Co substituting for Bi in rhombohedral Bi (space group R-3m) (1 in 32) was studied in OFR2 (remark: doubtful: it includes the strain energy of another functional's geometry), where its substitution energy equals 2.08 eV.
The (100) surface plane of Ag3 Ca1 In1 (space group I4mm, tetragonal) (film thickness 10.3 Å) was studied in HSE06, where its calculated band gap equals 0.00 eV.